Simulation summary

## K2Mn3S4 (space group P2/c)
HISS results
remark: not the ground state
calculated maximum gap around the Fermi energy: 3.058 eV
calculated ε(lowest unoccupied) − ε(highest occupied): 3.058 eV
largest local spin magnetic moment μ_spin: 4.512 Bohr magnetons